DFT results

With ωB97M-V//r2SCAN+rVV10, we obtain for the reaction Hf* + CH3SH(g) → Hf(SCH3)* + H* (on O) at a top Hf atom (originally bonded to 6 O) on clean (-111) facet of m-HfO2 (lateral cell area of 1.31 nm²) (remark: not checked against measurements) a ΔE of ligand uptake of -1.95 eV. Calculations on the reaction Al* + F* + HCOOH(g) → Al(HCOO)* + HF(g) at a top Al atom (originally bonded to 2 O and 2 F) on amorphous Al2O3 surface with an F coverage of 7.2 nm⁻² (lateral cell area of 1.11 nm²) with RPBE//r2SCAN+rVV10 (remark: not checked against measurements; one patch of a glass that a learned potential made; the surface is metastable, as it has a lower form) yield a ΔE of ligand uptake of -0.09 eV.